Computed values

[VO2(OH)2]− in water, tetrahedral, singlet
functional: B3LYP-D4/C-PCM with no outer waters
O–H bond length of the H with the most positive partial charge: 0.971 Å
zero-point energy correction: 84.0 kJ mol⁻¹
number of atoms coordinated to V: 4